First-principles data

fluorinated (-111)-oriented surface of monoclinic-phase HfO2 with fluorine at 18.3 atoms per square nanometre, one impact of a neutral 25 eV Kr atom, impinging normally, impact parameters 1.14 Å (F, 1.0 Å above the top) and 1.30 Å (Hf, 0.5 Å below the top), slab 0 K by RPBE on r2SCAN geometries (remark: not checked against measurements; one trajectory, not a mean; too near zero to tell its sign) -> total-energy difference, final state (relaxed slab, departed species at rest) minus initial state (undisturbed slab, free projectile) -0.21 eV
cleavage of SiH4* into SiH3* and H* on the (111) face of rhodium predosed with 2.5 Me-amd per square nanometre, 1.57 nm² cell, Me-amd: N,N'-dimethylacetamidinate by harmonic transition-state theory on rev-vdW-DF2 (remark: this method missed its lab check on clean surfaces' barriers; a bond is so stretched that an adsorbate may be little more than its pieces; the path may rise further; only an estimate, as no saddle converged) -> log10 of the backward rate constant in site⁻¹ s⁻¹ at 300 °C and unit coverages -11.3
bare θ-TaN(0001), ending in Ta, surface Ta atom (bonded to 3 N, and to Cl and Hf of the adsorbate; 0.1 Å above the adsorbate-free surface's top heavy atom) beside reacted HfCl4 (split into Cl2Hf (on Ta) and 2 × Cl (on Ta)), areal coverage of 1.12 per square nanometer by RPBE ΔSCF on r2SCAN+rVV10 geometries (remark: its lab check passed, but had no case like this; the surface is metastable, as it has a lower form; its calibration, in a metal, may not carry over; other products may be lower) -> binding energy of the Ta 4f7/2 photoemission line (zero at the Fermi level, calibrated using one measured line) 22.85 eV
reduced-density amorphous InGaZnO4 (ρ = 5.24 g cm⁻³), O atom (of a hydroxyl; neighbours Zn at 1.90 Å (which has 4 O), In at 2.14 Å (5 O); H at 0.972 Å; 0.97 Å from the defect) at interstitial H (charge +1; as a hydroxyl; nearest metals Zn at 2.5 Å, In at 2.7 Å, Zn at 3.0 Å, Zn at 3.1 Å and Ga at 3.4 Å) by DFT (r2SCAN) (remark: not checked against measurements; a learned potential made the glass; includes a lasting rearrangement of the glass; without the cell's charged background, about 0.2 eV higher per unit of positive charge; with the core hole its sign may differ) -> O 1s XPS binding energy shift (initial-state approximation) referenced to the mean of all O sites in the defect-free film 0.24 eV, initial-state O 1s core-level binding energy shift relative to the same atom in the defect-free structure 0.84 eV